Computed values

ordered GeS0.5Se0.5 in P1 | r2SCAN+rVV10 | density 4.730 g/cm^3 | mean NN distance 2.457 angstrom | unit-cell edge length a 4.489 angstrom | unit-cell parameter b 7.415 angstrom | lattice constant c 10.81 angstrom
barium tin ruthenium oxide (Ba2SnRuO6) in Fm-3m | DFT-PBE | density 7.020 g/cm^3 | mean NN distance 2.212 angstrom | unit-cell edge length a 8.236 angstrom | average Sn-site bond length (6 nearest neighbors) 2.089 angstrom